DFT results

- the transition state of the gas-phase protolysis AlH(CH3)2 + HBr → AlH(CH3)Br + CH4, singlet path: ωB97X-D3(BJ) length of the forming H–C bond 1.72 Å, Mayer's bond order for the nascent hydrogen-carbon bond 0.18